{"formula": "Zn2SSe(11-20) surface", "sg": "R3m", "case": "7.9 Å slab", "xc": "optB88-vdW", "ionisation energy [eV]": 6.12}
{"formula": "1T-titanium diselenide", "case": "atomically thin sheet, N = 4 layers", "xc": "DFT-LDA", "cleavage energy E_cl [J m-2]": 0.33}
{"formula": "In5GaAs2N4", "sg": "Cm", "xc": "DFT (PBE)", "calculated bandgap [eV]": 0.00}
{"formula": "Sc2Zn2AlInO8", "sg": "Cm", "xc": "SevenNet-l3i5 (machine-learned potential)", "cell volume per atom [Å3/atom]": 12.3}
{"formula": "tetrataenite (NiFe)", "case": "(110) surface plane, 7.0 Å slab", "xc": "r2SCAN meta-GGA", "vacuum work function [eV]": 4.59}
{"formula": "Ca3BN3(110) surface", "sg": "P4/mmm", "case": "7.5 Å slab", "xc": "DFT (PBEsol)", "E_vac − E_CBM [eV]": 2.08}
{"formula": "CsRb3H4", "sg": "Pm-3m", "case": "Na_Cs, on 1 of 4 sublattice sites", "xc": "PET-OMat-S+D3(BJ) (machine-learned potential)", "ΔE_sub [eV]": 0.21}
{"formula": "CSi7", "sg": "Cm", "xc": "PET-OMat-S (machine-learned potential)", "heat of formation [eV per atom]": 0.14}
{"formula": "niobium phosphide", "sg": "I4_1md", "case": "neutral V_Nb, 36-site supercell, μ_P at the P-rich limit", "xc": "DFT (PBEsol)", "formation energy E_f [eV]": 2.61}
{"formula": "NbW3S4Se4", "sg": "P3m1", "case": "neutral V_W (site 2 of 3), 36-atom cell, chemical potentials of the pure elements", "xc": "PBE+D3(BJ)", "formation energy E_f [eV]": 5.36}
{"formula": "CoNi3Si8", "sg": "Cmmm", "case": "Fe_Ni (site 1 of 2), on 1 of 6 sublattice sites", "xc": "revPBE", "remark": "doubtful: it includes the strain energy of another functional's geometry", "ΔE_sub [eV]": -0.14}
{"formula": "chromium silicon telluride", "case": "Fe_Cr in a sheet, on 1 of 6 sublattice sites", "xc": "DFT (PBEsol)", "net magnetic moment of the simulation cell (spin only) [μB]": 16, "largest atomic spin magnetic moment [μB]": 2.988}